DFT (LDA) gives theta-Al2O3 (space group C2/m) (-1.6% uniaxial strain along [010]) a hole mass (harmonic mean over directions) of 3.760 m_e, an energy relative to the unstrained cell of 2.878 meV/atom and a uniaxial stress, positive in tension of -6.057 GPa.
DFT (PBEsol) gives Al2In2N6ScY (space group P3m1) (uniaxial strain ∥ [0001]: +1%) a hole mass (harmonic mean over directions) of 0.694 m_e, an energy relative to the unstrained cell of 1.244 meV/atom and a uniaxial stress, positive in tension of 3.716 GPa.
optB88-vdW gives Al3AsSb2 (space group I-4m2) a hole mass (harmonic mean over directions) of 0.171 m_e, a shear modulus (Hill average) of 31.77 GPa, a Young's modulus (Hill average) of 79.88 GPa, an elastic constant C11 of 103.6 GPa and an elastic constant C12 of 21.06 GPa.
PBE+D3(BJ) predicts that MoS4Se2W2 (space group P3m1) (uniaxial strain ∥ [0001]: -1%) has a hole mass (harmonic mean over directions) of 0.686 m_e, an energy relative to the unstrained cell of 0.432 meV/atom and a uniaxial stress, positive in tension of -0.624 GPa.